Simulation summary

InScN₂ (space group P3m1), neutral indium interstitial, 36-atom cell by DFT (PBEsol) → maximum host-atom displacement 0.936 Å
Fe4Pt4NiPd3 (space group P1) by DFT (PBEsol) → net magnetic moment μ 1.3 μB per atom